Sn3GeTe4 (Pm-3m) / SevenNet-0 (machine-learned potential) / formation energy: -0.26 eV atom⁻¹
MnZnO2 (I4_1/amd, no. 141) / PBEsol / formation energy: -1.53 eV atom⁻¹
ScBiFe2O6 (R3, no. 146) / r2SCAN+rVV10 (remark: doubtful: it includes the strain energy of another functional's geometry) / formation energy: -2.01 eV atom⁻¹
β-pyrochlore CsW2O6 / LDA (remark: doubtful: it includes the strain energy of another functional's geometry) / formation energy: -2.60 eV atom⁻¹